Calculated properties

Task: estimate the PBEsol ΔSCF on r²SCAN+rVV10 geometries result for an O atom (in C8H21HfO4; bonded to C and Hf; O-C 1.41 Å, O-Hf 1.94 Å; one of 2 alike) of reacted Hf(OEt)4 (turned into C8H21HfO4 (with H from the slab, on Ru)) on Ru(0001) surface with a monolayer of hydrogen adsorbed at fcc hollow sites (surface coverage 0.63 nm⁻²) (remark: not checked against measurements; other products may be lower).
Answer: core-level O 1s binding-energy shift (relative to O bonded to C and Hf in gaseous Hf(OEt)4, a mean over 4 such atoms, after adding the adsorbate-free surface's work function) -0.90 eV

Q: What does G0W0@ωB97X-D3(BJ)//ωB97X-D3(BJ) give for gaseous W(CO)4(NCMe) (name: (acetonitrile)tetracarbonyltungsten) (remark: not checked against measurements)?
A: The vertical ionization energy from occupied level 7 (counted from the HOMO, degenerate levels as one) is 14.2 eV, the vertical ionization energy from occupied level 8 (counted from the HOMO, degenerate levels as one) is 14.9 eV, the vertical ionization energy from occupied level 9 (counted from the HOMO, degenerate levels as one) is 15.2 eV, the vertical ionization energy from occupied level 10 (counted from the HOMO, degenerate levels as one) is 15.6 eV, the vertical ionization energy from occupied level 11 (counted from the HOMO, degenerate levels as one) is 15.7 eV and the vertical ionization energy from occupied level 12 (counted from the HOMO, degenerate levels as one) is 15.9 eV.

Q: What does r²SCAN-D4/SMD//B3LYP-D4 give for aqueous-phase Ge–Si bond scission by HF + H3O⁺ in the SiGe model cluster GeH(OH)2-SiH3 (reactants plus 3 explicit H2O, preformed etchant complex conc. 1 M, associative mechanism) (remark: this method missed its lab check; ωB97M-V's barriers for Ge and SiGe are far above those from measured etch rates)?
A: The maximum Gibbs energy rise from the reactants or any on- or off-path minimum to a later transition state at 25 °C is 161.1 kJ mol⁻¹ and the log10(k_Eyring/s⁻¹) per bond at 25 °C with 1 mol/L pre-associated etchant is -15.4.

Task: estimate the LAK ΔSCF on r²SCAN geometries result for the O atom (of those within 4 Å) whose 1s level changes most at an O vacancy (charge +2) in amorphous In-Ga-O with In:Ga = 2:1 (remark: not checked against measurements; a learned potential made the glass; without the cell's charged background, about 0.2 eV higher per unit of positive charge; some sites aren't minima in HSE06; some sites include a lasting rearrangement of the glass).
Answer: mean shift in O 1s core-electron binding energy (ΔCEBE) across 35 sites, measured from the oxygen average in the defect-free film 0.30 eV, O 1s chemical shift with respect to the average O 1s binding energy in the defect-free film, lowest of 35 sites -1.02 eV, O 1s core-level binding energy shift relative to the O average in the defect-free film (maximum over 35 sites) 1.30 eV, O 1s core-level shift (CLS) from the mean O 1s binding energy of the defect-free film, averaged over the 11 sites with 2 In and 1 Ga nearest neighbours 0.17 eV, O 1s core-level shift (CLS) from the mean O 1s binding energy of the defect-free film, averaged over the 7 sites with 2 In and 2 Ga nearest neighbours 0.49 eV and average O 1s binding energy shift of the 5 O atoms coordinated by 3 In, with respect to the O average in the defect-free film 0.26 eV

Q: What does ωB97X-D3(BJ) give for the gas-phase protolysis MnCp2 + CH3SH → Mn(CH3S)Cp + CpH?
A: The separation between the H and S atoms of the second reactant's reacting bond is 1.34 Å and the MBO of the reacting H–S bond in reactant 2 is 0.98.

Q: What does LAK ΔSCF on r²SCAN geometries give for a Ga atom (neighbours O at 1.83, 1.83, 1.84 and 1.87 Å; nearest metal Ga at 3.14 Å) in amorphous In-Ga-O with In:Ga = 3:1 (defect-free quenched configuration #6) (remark: not checked against measurements; a learned potential made the glass)?
A: The XPS chemical shift ΔEb of the Ga 2p level relative to its mean in the defect-free film is -0.09 eV.

Task: estimate the HSE06 ΔSCF on r²SCAN+rVV10 geometries result for a surface O atom (bonded to 2 Al, and to C of the adsorbate; 0.1 Å above the adsorbate-free surface's top heavy atom) beside intact adsorbed acetylacetone (enol) on bare amorphous Al2O3 (coverage 0.90 per nm²) (remark: one small patch, and a learned potential made the glass; at best metastable, as a reacted form is lower).
Answer: BE(O 1s) relative to E_vac of the surface prior to adsorption (single-line experimental calibration) 538.14 eV and O 1s chemical shift referenced to the substrate's own O 1s line 1.32 eV

Q: What does LAK ΔSCF on r²SCAN geometries give for an O atom (neighbours Ga at 1.77 Å (which has 4 O), Zn at 1.97 Å (3 O), Zn at 2.01 Å (5 O); 2.84 Å from the defect) at interstitial H (charge -1; as H on metal; nearest metals Zn at 1.7 Å, Zn at 1.7 Å, Zn at 3.2 Å, Ga at 3.3 Å and Ga at 3.3 Å) in amorphous Ga-Zn-O with Ga:Zn = 1:1 (remark: not checked against measurements; a learned potential made the glass; usually not the lowest form at this charge; without the cell's charged background, about 0.2 eV higher per unit of positive charge)?
A: The XPS chemical shift ΔEb of the O 1s level relative to its mean in the defect-free film is -1.41 eV.

Q: What does rev-vdW-DF2//r²SCAN+rVV10 give for the reaction CH3(g) + H* → CH4(g) (abstraction by a radical) at a surface N atom on H/InN(000-1) (H-covered to 0.75 monolayer, 1.30 nm² periodic surface cell) (remark: not checked against measurements)?
A: The adsorption energy before reaction (negative if bound) is -0.21 eV, the reaction energy from separated reactants to separated products is -0.11 eV, the ΔE_rxn from the separated reactants to the adsorbed products, prior to desorption is -0.26 eV and the desorption energy of the gas-phase product is 0.16 eV.

Q: What does rev-vdW-DF2 give for the elementary step MoHF5* + * → MoF5* + H* on Mo(110) (remark: the saddle is mainly another motion than the bond's breaking)?
A: The Mo-H bond length in the transition state (breaking bond) is 1.77 Å and the ZPE(TS) − ZPE(reactant state) is 0.02 eV.

Task: estimate the DD-RSH-CAM result for a gold atom occupying a gallium lattice site in ordered Ga0.75Al0.25P (space group P-43m, cubic) (ordered alloy).
Answer: 300 K emission peak width (FWHM) for capture of a VBM hole by the -2 charge state 0.24 eV

Q: What does r²SCAN ΔSCF on r²SCAN+rVV10 geometries give for a surface Ta atom (bonded to 10 Ta, and to C and O of the adsorbate; 0.1 Å above the adsorbate-free surface's top heavy atom; one of 3 alike) beside reacted CO2 (split into CO (on Ta) and O (on Ta)) on bare Ta(110) (coverage 0.81 per nm²) (remark: other products may be lower)?
A: The Ta 4f7/2 BE (vs. EF, one-point calibration to experiment) is 22.25 eV, the Ta 4f7/2 chemical shift referenced to the substrate's own Ta 4f7/2 line is 0.69 eV, the initial-state contribution to the substrate-referenced tantalum 4f7/2 binding-energy shift is 0.74 eV and the ΔBE_final(Ta 4f7/2) vs. substrate peak is -0.05 eV.

Q: What does transition-state theory with Eckart tunneling on ωB97M-V//ωB97X-D3(BJ) give for CrO2Cl2 + H2O2 → CrO2(OOH)Cl + HCl (gas-phase protonolysis) (remark: this method missed its lab check on rates)?
A: The log10 of the reaction efficiency k/k_coll at 100 °C in the high-pressure limit is -16.0, the log10 of the reaction efficiency k/k_coll at 200 °C in the high-pressure limit is -13.8, the log10 of the reaction efficiency k/k_coll at 300 °C in the high-pressure limit is -12.4 and the log10 of the reaction efficiency k/k_coll at 400 °C in the high-pressure limit is -11.3.

Task: estimate the r²SCAN on r²SCAN+rVV10 geometries result for an m-Hf0.5Zr0.5O2 (-111) slab in vacuum (P21/c, 6 cation layers) (Hf and Zr in alternate planes, 2×1 cell, bare, doped with 2 Y for Hf and 1 O vacancy per 88 Å² cell, dopants in the outermost cation layer) (remark: the same calculation in r2SCAN+rVV10 missed its lab check).
Answer: energy change on moving Y from the middle of the film to this layer (negative if favorable) -1.154 eV per Y

Task: estimate the rev-vdW-DF2//r²SCAN+rVV10 result for the reaction OH(surface) + HBr(g) → Br(surface) + H2O(g) on rearranged hydroxyl-terminated (OH) hexagonal La2O3(0001) slab in which Br atoms replace 2.5 OH groups per nm² (cell area 1.20 nm²) (remark: not checked against measurements; a rebuilt layer, which a real surface needn't reach).
Answer: mean differential reaction energy over the coverage step from 0.8 per nm² to this coverage -1.08 eV

Task: estimate the binary-encounter-Bethe (BEB) theory on G0W0 levels//ωB97X-D3(BJ) result for gaseous Ir(EtCp)(C2H4)2 (name: (ethylcyclopentadienyl)bis(ethylene)iridium) (remark: not checked against measurements).
Answer: 8 eV total electron ionisation (EI) cross-section 0.187 Å², 10 eV total electron ionisation (EI) cross-section 1.68 Å², 12 eV total electron ionisation (EI) cross-section 3.89 Å², 15 eV total electron ionisation (EI) cross-section 8.34 Å², 20 eV total electron ionisation (EI) cross-section 16.7 Å² and 30 eV total electron ionisation (EI) cross-section 28.2 Å²